monoclinic ZrO2 [P21/c], F on O's site next to Hf on Zr's site | HSE06 | E_bind for Fermi level at the host's own trapped hole's level (positive means attraction) 0.00 eV | E_bind for EF = Ev + Eg/2 (positive means attraction) 0.00 eV | E_bind for n-type limit, EF = Ec (positive means attraction) -0.02 eV | E_bind for neutral pair from neutral constituents (positive means attraction) -0.02 eV